HgCd3 (P63/mmc, hexagonal)
functional: DFT-r2SCAN
bulk modulus B: 47 GPa